According to r2SCAN+rVV10//rev-vdW-DF2, CH4 adsorbed on Al/Sc-terminated Al3Sc(111) (remark: the same calculation in rev-vdW-DF2 missed its lab check on binding energies) has a ΔG of adsorption at 200 °C and a pressure of 10 Pa, harmonic adsorbate model of 0.66 eV, a ΔG of adsorption at 300 °C and a pressure of 10 Pa, harmonic adsorbate model of 0.83 eV and a ΔG of adsorption at 400 °C and a pressure of 10 Pa, harmonic adsorbate model of 0.99 eV.
According to r2SCAN+rVV10//rev-vdW-DF2, SiH$_3$I(ads) on Mo$_3$Si(110) with Si termination (remark: the same calculation in rev-vdW-DF2 missed its lab check on binding energies; some starts fell apart, so it may be short-lived) has a ΔG of adsorption at 200 °C and a pressure of 10 Pa, harmonic adsorbate model of -0.56 eV, a ΔG of adsorption at 300 °C and a pressure of 10 Pa, harmonic adsorbate model of -0.30 eV and a ΔG of adsorption at 400 °C and a pressure of 10 Pa, harmonic adsorbate model of -0.04 eV.
At the RPBE//rev-vdW-DF2 level, Ni(CH2CHCH2)Cp adsorbed on Ni-terminated δ-Ni2Si(100) (axes b < a < c) (remark: the same calculation in rev-vdW-DF2 missed its lab check on binding energies) shows a ΔG of adsorption at 200 °C and a pressure of 10 Pa, harmonic adsorbate model of 0.13 eV, a ΔG of adsorption at 300 °C and a pressure of 10 Pa, harmonic adsorbate model of 0.43 eV and a ΔG of adsorption at 400 °C and a pressure of 10 Pa, harmonic adsorbate model of 0.73 eV.
At the RPBE//rev-vdW-DF2 level, AlCpI2 adsorbed on Al/Co-terminated CoAl(110) (remark: the same calculation in rev-vdW-DF2 missed its lab check on binding energies; a bond is so stretched that an adsorbate may be little more than its pieces; close to its periodic image, so may depend on the cell's size) shows a ΔG of adsorption at 200 °C and a pressure of 10 Pa, harmonic adsorbate model of -0.54 eV, a ΔG of adsorption at 300 °C and a pressure of 10 Pa, harmonic adsorbate model of -0.22 eV and a ΔG of adsorption at 400 °C and a pressure of 10 Pa, harmonic adsorbate model of 0.10 eV.
According to optB88-vdW//rev-vdW-DF2, H$_2$O(ads) on Ru(10-15) (remark: the same calculation in rev-vdW-DF2 missed its lab check on binding energies) has a ΔG of adsorption at 200 °C and a pressure of 10 Pa, harmonic adsorbate model of 0.23 eV, a ΔG of adsorption at 300 °C and a pressure of 10 Pa, harmonic adsorbate model of 0.44 eV and a ΔG of adsorption at 400 °C and a pressure of 10 Pa, harmonic adsorbate model of 0.64 eV.
According to r2SCAN+rVV10//rev-vdW-DF2, BHBr$_2$(ads) on W(110) (remark: the same calculation in rev-vdW-DF2 missed its lab check on binding energies; some starts fell apart, so it may be short-lived) has a ΔG of adsorption at 200 °C and a pressure of 10 Pa, harmonic adsorbate model of -1.86 eV, a ΔG of adsorption at 300 °C and a pressure of 10 Pa, harmonic adsorbate model of -1.59 eV and a ΔG of adsorption at 400 °C and a pressure of 10 Pa, harmonic adsorbate model of -1.33 eV.
At the optB88-vdW//rev-vdW-DF2 level, CH$_3$CCH* on TiSi$_2$(131) (C54 phase, Si/Ti termination, cell with a < b < c) (remark: the same calculation in rev-vdW-DF2 missed its lab check on binding energies) shows a ΔG of adsorption at 200 °C and a pressure of 10 Pa, harmonic adsorbate model of -1.39 eV, a ΔG of adsorption at 300 °C and a pressure of 10 Pa, harmonic adsorbate model of -1.12 eV and a ΔG of adsorption at 400 °C and a pressure of 10 Pa, harmonic adsorbate model of -0.85 eV.
At the RPBE//rev-vdW-DF2 level, HCHO(ads) on Ir(211) (remark: the same calculation in rev-vdW-DF2 missed its lab check on binding energies) shows a ΔG of adsorption at 200 °C and a pressure of 10 Pa, harmonic adsorbate model of 0.08 eV, a ΔG of adsorption at 300 °C and a pressure of 10 Pa, harmonic adsorbate model of 0.34 eV and a ΔG of adsorption at 400 °C and a pressure of 10 Pa, harmonic adsorbate model of 0.59 eV.
At the r2SCAN+rVV10//rev-vdW-DF2 level, the adsorbed CH$_3$C(CH$_3$)NH species on the N-terminated (10-11) facet of ε-phase TaN (remark: the same calculation in rev-vdW-DF2 missed its lab check on binding energies) shows a ΔG of adsorption at 200 °C and a pressure of 10 Pa, harmonic adsorbate model of -1.90 eV, a ΔG of adsorption at 300 °C and a pressure of 10 Pa, harmonic adsorbate model of -1.61 eV and a ΔG of adsorption at 400 °C and a pressure of 10 Pa, harmonic adsorbate model of -1.32 eV.
According to optB88-vdW//rev-vdW-DF2, cyclo[C(CH$_2$CH$_3$)(SiH$_3$)CHCHCHCH] adsorbate on the Si-terminated IrSi(011) facet (axes b < a < c) (remark: the same calculation in rev-vdW-DF2 missed its lab check on binding energies) has a ΔG of adsorption at 200 °C and a pressure of 10 Pa, harmonic adsorbate model of -0.19 eV, a ΔG of adsorption at 300 °C and a pressure of 10 Pa, harmonic adsorbate model of 0.11 eV and a ΔG of adsorption at 400 °C and a pressure of 10 Pa, harmonic adsorbate model of 0.42 eV.
At the r2SCAN+rVV10//rev-vdW-DF2 level, SiBr3N(CH3)2 adsorbed on Si-terminated hexagonal MoSi2(10-11) (remark: the same calculation in rev-vdW-DF2 missed its lab check on binding energies) shows a ΔG of adsorption at 200 °C and a pressure of 10 Pa, harmonic adsorbate model of 0.67 eV, a ΔG of adsorption at 300 °C and a pressure of 10 Pa, harmonic adsorbate model of 0.96 eV and a ΔG of adsorption at 400 °C and a pressure of 10 Pa, harmonic adsorbate model of 1.24 eV.
At the r2SCAN+rVV10//rev-vdW-DF2 level, SiH$_4$(ads) on Mo(110) (remark: the same calculation in rev-vdW-DF2 missed its lab check on binding energies; some starts fell apart, so it may be short-lived) shows a ΔG of adsorption at 200 °C and a pressure of 10 Pa, harmonic adsorbate model of -1.69 eV, a ΔG of adsorption at 300 °C and a pressure of 10 Pa, harmonic adsorbate model of -1.45 eV and a ΔG of adsorption at 400 °C and a pressure of 10 Pa, harmonic adsorbate model of -1.22 eV.
According to optB88-vdW//rev-vdW-DF2, CH$_2$CHCCH on Al/Ir-terminated IrAl(110) (remark: the same calculation in rev-vdW-DF2 missed its lab check on binding energies) has a ΔG of adsorption at 200 °C and a pressure of 10 Pa, harmonic adsorbate model of -1.18 eV, a ΔG of adsorption at 300 °C and a pressure of 10 Pa, harmonic adsorbate model of -0.87 eV and a ΔG of adsorption at 400 °C and a pressure of 10 Pa, harmonic adsorbate model of -0.57 eV.
At the rev-vdW-DF2 level, cyclo[CH2CH2CH2CHCH] adsorbed on Sc/Si-terminated ScSi(010) (axes c < a < b) (remark: this method missed its lab check on binding energies; the program warned about an electronic state) shows a ΔG of adsorption at 200 °C and a pressure of 10 Pa, harmonic adsorbate model of 0.38 eV, a ΔG of adsorption at 300 °C and a pressure of 10 Pa, harmonic adsorbate model of 0.64 eV and a ΔG of adsorption at 400 °C and a pressure of 10 Pa, harmonic adsorbate model of 0.91 eV.
At the RPBE//rev-vdW-DF2 level, AlH$_2$Br* on γ-TiAl(110) with Al termination (remark: the same calculation in rev-vdW-DF2 missed its lab check on binding energies; a bond is so stretched that an adsorbate may be little more than its pieces) shows a ΔG of adsorption at 200 °C and a pressure of 10 Pa, harmonic adsorbate model of -0.28 eV, a ΔG of adsorption at 300 °C and a pressure of 10 Pa, harmonic adsorbate model of -0.01 eV and a ΔG of adsorption at 400 °C and a pressure of 10 Pa, harmonic adsorbate model of 0.25 eV.
According to RPBE//rev-vdW-DF2, H2 adsorbed on Si/Ti-terminated Ti5Si3(0001) (remark: the same calculation in rev-vdW-DF2 missed its lab check on binding energies; the program warned about an electronic state) has a ΔG of adsorption at 200 °C and a pressure of 10 Pa, harmonic adsorbate model of 0.79 eV, a ΔG of adsorption at 300 °C and a pressure of 10 Pa, harmonic adsorbate model of 0.97 eV and a ΔG of adsorption at 400 °C and a pressure of 10 Pa, harmonic adsorbate model of 1.16 eV.
At the optB88-vdW//rev-vdW-DF2 level, AlClI$_2$(ads) on Al$_3$Ta(110) with Al termination (remark: the same calculation in rev-vdW-DF2 missed its lab check on binding energies) shows a ΔG of adsorption at 200 °C and a pressure of 10 Pa, harmonic adsorbate model of -1.15 eV, a ΔG of adsorption at 300 °C and a pressure of 10 Pa, harmonic adsorbate model of -0.87 eV and a ΔG of adsorption at 400 °C and a pressure of 10 Pa, harmonic adsorbate model of -0.60 eV.
According to r2SCAN+rVV10//rev-vdW-DF2, SiCl$_3$CH$_3$* on Si-terminated t-WSi$_2$(112) (remark: the same calculation in rev-vdW-DF2 missed its lab check on binding energies) has a ΔG of adsorption at 200 °C and a pressure of 10 Pa, harmonic adsorbate model of 0.75 eV, a ΔG of adsorption at 300 °C and a pressure of 10 Pa, harmonic adsorbate model of 0.99 eV and a ΔG of adsorption at 400 °C and a pressure of 10 Pa, harmonic adsorbate model of 1.22 eV.
According to rev-vdW-DF2, CH$_3$NCH$_2$ on Co/Si-terminated CoSi(100) (remark: this method missed its lab check on binding energies) has a ΔG of adsorption at 200 °C and a pressure of 10 Pa, harmonic adsorbate model of -0.48 eV, a ΔG of adsorption at 300 °C and a pressure of 10 Pa, harmonic adsorbate model of -0.20 eV and a ΔG of adsorption at 400 °C and a pressure of 10 Pa, harmonic adsorbate model of 0.07 eV.
At the rev-vdW-DF2 level, HCl adsorbed on Ni/Si-terminated NiSi(111) (remark: this method missed its lab check on binding energies) shows a ΔG of adsorption at 200 °C and a pressure of 10 Pa, harmonic adsorbate model of 0.69 eV, a ΔG of adsorption at 300 °C and a pressure of 10 Pa, harmonic adsorbate model of 0.89 eV and a ΔG of adsorption at 400 °C and a pressure of 10 Pa, harmonic adsorbate model of 1.08 eV.
According to optB88-vdW//rev-vdW-DF2, CH$_3$CN(ads) on CoSi$_2$(111) with Si termination (remark: the same calculation in rev-vdW-DF2 missed its lab check on binding energies) has a ΔG of adsorption at 200 °C and a pressure of 10 Pa, harmonic adsorbate model of 0.11 eV, a ΔG of adsorption at 300 °C and a pressure of 10 Pa, harmonic adsorbate model of 0.37 eV and a ΔG of adsorption at 400 °C and a pressure of 10 Pa, harmonic adsorbate model of 0.63 eV.
At the rev-vdW-DF2 level, cod adsorbed on Rh(111) (cod: 1,5-cyclooctadiene) (remark: this method missed its lab check on binding energies) shows a ΔG of adsorption at 200 °C and a pressure of 10 Pa, harmonic adsorbate model of -0.69 eV, a ΔG of adsorption at 300 °C and a pressure of 10 Pa, harmonic adsorbate model of -0.39 eV and a ΔG of adsorption at 400 °C and a pressure of 10 Pa, harmonic adsorbate model of -0.10 eV.
According to optB88-vdW//rev-vdW-DF2, CH$_3$N(CH$_3$)CH$_2$C(CH$_3$)O(ads) on Cu(111) (remark: the same calculation in rev-vdW-DF2 missed its lab check on binding energies) has a ΔG of adsorption at 200 °C and a pressure of 10 Pa, harmonic adsorbate model of 0.39 eV, a ΔG of adsorption at 300 °C and a pressure of 10 Pa, harmonic adsorbate model of 0.67 eV and a ΔG of adsorption at 400 °C and a pressure of 10 Pa, harmonic adsorbate model of 0.94 eV.
At the optB88-vdW//rev-vdW-DF2 level, AlCp adsorbed on Al-terminated RuAl(100) (remark: the same calculation in rev-vdW-DF2 missed its lab check on binding energies) shows a ΔG of adsorption at 200 °C and a pressure of 10 Pa, harmonic adsorbate model of 0.26 eV, a ΔG of adsorption at 300 °C and a pressure of 10 Pa, harmonic adsorbate model of 0.49 eV and a ΔG of adsorption at 400 °C and a pressure of 10 Pa, harmonic adsorbate model of 0.71 eV.